Calculations on tetragonal Al1 Cu3 Ni1 (space group #107) with PBEsol yield a density of 7.879 g/cm³, a mean nearest-neighbour (NN) spacing of 2.464 Å, an a of 2.948 Å, a unit-cell edge length c of 13.40 Å and an average distance from the Ni site to its 14 nearest neighbors of 2.621 Å. Calculations on hexagonal C1 Cs1 F1 O3 Sr1 (space group #187) ((11$\bar{2}$0) plane strained biaxially by -3%, remaining dimensions unchanged) with HSE06 yield a calculated lowest direct band-gap energy E$_{dir}$ of 6.218 eV, an energy relative to the unstrained structure of 13.07 meV atom⁻¹ and an avg. in-plane stress (+ = tension) of -3.866 GPa.